HSE06+rVV10 on r²SCAN+rVV10 geometries gives single Cu atom on S-deficient freestanding monolayer 1T-HfS2, with a closest pair of S atoms removed from the top and bottom surfaces (remark: the same calculation in r2SCAN+rVV10 missed its lab check) a binding energy (at its deepest site, against the free atom, positive if bound) of 3.30 eV, an energy relative to the free atom (at the transition state for passing through) of -2.29 eV, an energy relative to an adatom on the pristine sheet (at its deepest site) of -0.90 eV and an energy relative to an adatom on the pristine sheet (at the transition state for passing through) of 0.11 eV.

LAK on r²SCAN geometries predicts that Si-substituted beta-Ga2O3 (C2/m, Ga-site fraction 1.67%, dopant concentration 6.3×10²⁰ cm⁻³) (neutral dopant in a periodic supercell, site coordinated by 4 O, undoped r2SCAN lattice parameters, without SOC) (remark: the same calculation in HSE06 missed its lab check) has a calculated change in the band gap on doping (between the host-like band edges) of -0.006 eV.